According to r2SCAN+rVV10, the reaction Si2Cl6(g) → Si2Cl5* + Cl* (dissociative adsorption) at two bonded surface atoms (bare Ge and bare Ge) on otherwise H-covered Ge(110) (1.36 nm² cell) has a transition-state interatomic distance of the Si–Ge bond made in the reaction of 3.04 angstrom, a transition-state interatomic distance of the Cl–Ge bond made in the reaction of 2.66 angstrom, a TS bond length of the Si–Cl bond that is cleaved of 2.18 angstrom and a lower bound on the imaginary frequency of the transition state of 91 cm-1.